{"compound": "amorphous Sn79In21 oxide", "method": "r²SCAN with HSE06's shift", "remark": "a learned potential made the glass", "calculated band gap energy by the Tauc method [eV]": 2.13, "optical constant n at 633 nm": 2.102}
{"compound": "amorphous Ta41Zn24Ti23W12 oxide", "method": "r²SCAN with HSE06's shift", "remark": "a learned potential made the glass", "calculated band gap energy by the Tauc method [eV]": 4.23, "optical constant n at 633 nm": 2.114}
{"compound": "amorphous 32.8In2O3-31.1Al2O3-36.1SnO2 (mol%)", "method": "r²SCAN with HSE06's shift", "remark": "a learned potential made the glass", "calculated band gap energy by the Tauc method [eV]": 2.79, "optical constant n at 633 nm": 1.945}
{"compound": "amorphous 55.9SnO2-18.6Ga2O3-19.9SiO2-5.6In2O3 (mol%)", "method": "r²SCAN with HSE06's shift", "remark": "a learned potential made the glass", "calculated band gap energy by the Tauc method [eV]": 2.90, "optical constant n at 633 nm": 1.913}
{"compound": "amorphous 66.7Ta2O5-33.3PbO (mol%)", "method": "r²SCAN with HSE06's shift", "remark": "a learned potential made the glass", "calculated band gap energy by the Tauc method [eV]": 4.37, "optical constant n at 633 nm": 2.144}
{"compound": "amorphous 80GeO2-20HfO2 (mol%)", "method": "r²SCAN with HSE06's shift", "remark": "a learned potential made the glass", "calculated band gap energy by the Tauc method [eV]": 4.83, "optical constant n at 633 nm": 1.729}
{"compound": "amorphous Ge49Sb19Te32", "method": "r²SCAN with HSE06's shift", "remark": "a learned potential made the glass; this method failed a lab check: Tauc gap, between like materials", "calculated band gap energy by the Tauc method [eV]": 0.388}
{"compound": "amorphous 71HfO2-29Nb2O5 (mol%)", "method": "r²SCAN with HSE06's shift", "remark": "a learned potential made the glass", "calculated band gap energy by the Tauc method [eV]": 4.26, "optical constant n at 633 nm": 2.160}
{"compound": "amorphous 63.4HfO2-27.3ZrO2-6.6Al2O3-2.7Sc2O3 (mol%)", "method": "r²SCAN with HSE06's shift", "remark": "a learned potential made the glass", "calculated band gap energy by the Tauc method [eV]": 5.38, "optical constant n at 633 nm": 2.077}
{"compound": "amorphous Si51Y19B18Al12 oxynitride with 18% N", "method": "r²SCAN with HSE06's shift", "remark": "a learned potential made the glass", "calculated band gap energy by the Tauc method [eV]": 5.30, "optical constant n at 633 nm": 1.705}
{"compound": "amorphous 60Al2O3-32ZrO2-8TiO2 (mol%)", "method": "r²SCAN with HSE06's shift", "remark": "a learned potential made the glass", "calculated band gap energy by the Tauc method [eV]": 4.68, "optical constant n at 633 nm": 1.827}
{"compound": "amorphous 42.9La2O3-57.1TiO2 (mol%)", "method": "r²SCAN with HSE06's shift", "remark": "a learned potential made the glass", "calculated band gap energy by the Tauc method [eV]": 4.53, "optical constant n at 633 nm": 2.139}
{"compound": "amorphous Si75Y25 oxynitride with 7% N", "method": "r²SCAN with HSE06's shift", "remark": "a learned potential made the glass", "calculated band gap energy by the Tauc method [eV]": 5.70, "optical constant n at 633 nm": 1.670}
{"compound": "amorphous Hf0.77La0.23O1.147N0.492", "method": "r²SCAN with HSE06's shift", "remark": "a learned potential made the glass", "calculated band gap energy by the Tauc method [eV]": 3.52, "optical constant n at 633 nm": 2.293}
{"compound": "amorphous 78SiO2-22Y2O3 (mol%)", "method": "r²SCAN with HSE06's shift", "remark": "a learned potential made the glass", "calculated band gap energy by the Tauc method [eV]": 6.47, "optical constant n at 633 nm": 1.670}
{"compound": "amorphous Si0.75Ba0.15Al0.1O1.4N0.267", "method": "r²SCAN with HSE06's shift", "remark": "a learned potential made the glass", "calculated band gap energy by the Tauc method [eV]": 5.69, "optical constant n at 633 nm": 1.623}
{"compound": "amorphous 31.2HfO2-15.6Ta2O5-27.7ZrO2-25.4SiO2 (mol%)", "method": "r²SCAN with HSE06's shift", "remark": "a learned potential made the glass", "calculated band gap energy by the Tauc method [eV]": 5.01, "optical constant n at 633 nm": 1.997}
{"compound": "amorphous Sb39Ge27Se34", "method": "r²SCAN with HSE06's shift", "remark": "a learned potential made the glass; this method failed a lab check: Tauc gap, between like materials", "calculated band gap energy by the Tauc method [eV]": 0.530}
{"compound": "amorphous 41.8Nb2O5-58.2ZrO2 (mol%)", "method": "r²SCAN with HSE06's shift", "remark": "a learned potential made the glass", "calculated band gap energy by the Tauc method [eV]": 4.29, "optical constant n at 633 nm": 2.190}
{"compound": "amorphous Si0.86B0.14O1.219N0.474", "method": "r²SCAN with HSE06's shift", "remark": "a learned potential made the glass", "calculated band gap energy by the Tauc method [eV]": 5.59, "optical constant n at 633 nm": 1.613}
{"compound": "amorphous Si0.88B0.12O0.685N0.837", "method": "r²SCAN with HSE06's shift", "remark": "a learned potential made the glass", "calculated band gap energy by the Tauc method [eV]": 4.91, "optical constant n at 633 nm": 1.803}
{"compound": "amorphous As29Ge16Si13Te42", "method": "r²SCAN with HSE06's shift", "remark": "a learned potential made the glass; this method failed a lab check: Tauc gap, between like materials", "calculated band gap energy by the Tauc method [eV]": 0.738}
{"compound": "amorphous La0.53Al0.29Sr0.18O1.097N0.209", "method": "r²SCAN with HSE06's shift", "remark": "a learned potential made the glass", "calculated band gap energy by the Tauc method [eV]": 3.39, "optical constant n at 633 nm": 2.033}
{"compound": "amorphous Zr81Al13Sc6 oxynitride with 20% N", "method": "r²SCAN with HSE06's shift", "remark": "a learned potential made the glass", "calculated band gap energy by the Tauc method [eV]": 3.71, "optical constant n at 633 nm": 2.311}
{"compound": "amorphous 89.5SiO2-10.5Al2O3 (mol%)", "method": "r²SCAN with HSE06's shift", "remark": "a learned potential made the glass", "calculated band gap energy by the Tauc method [eV]": 7.01, "optical constant n at 633 nm": 1.484}
{"compound": "amorphous 57.8Ta2O5-14.7Bi2O3-27.6SiO2 (mol%)", "method": "r²SCAN with HSE06's shift", "remark": "a learned potential made the glass", "calculated band gap energy by the Tauc method [eV]": 4.40, "optical constant n at 633 nm": 2.094}
{"compound": "amorphous 95ZrO2-5SrO (mol%)", "method": "r²SCAN with HSE06's shift", "remark": "a learned potential made the glass", "calculated band gap energy by the Tauc method [eV]": 5.11, "optical constant n at 633 nm": 2.175}
{"compound": "amorphous 42.6Ta2O5-31.3Al2O3-26.1GeO2 (mol%)", "method": "r²SCAN with HSE06's shift", "remark": "a learned potential made the glass", "calculated band gap energy by the Tauc method [eV]": 4.92, "optical constant n at 633 nm": 1.887}
{"compound": "amorphous 60Ta2O5-16HfO2-12.8ZrO2-11.2TiO2 (mol%)", "method": "r²SCAN with HSE06's shift", "remark": "a learned potential made the glass", "calculated band gap energy by the Tauc method [eV]": 4.60, "optical constant n at 633 nm": 2.122}
{"compound": "amorphous Si0.61Y0.39O1.313N0.328", "method": "r²SCAN with HSE06's shift", "remark": "a learned potential made the glass", "calculated band gap energy by the Tauc method [eV]": 5.04, "optical constant n at 633 nm": 1.813}
{"compound": "amorphous As34Sb8Te58", "method": "r²SCAN with HSE06's shift", "remark": "a learned potential made the glass; this method failed a lab check: Tauc gap, between like materials", "calculated band gap energy by the Tauc method [eV]": 0.568}
{"compound": "amorphous Zr35La24Y21Hf20 oxide", "method": "r²SCAN with HSE06's shift", "remark": "a learned potential made the glass", "calculated band gap energy by the Tauc method [eV]": 5.35, "optical constant n at 633 nm": 2.100}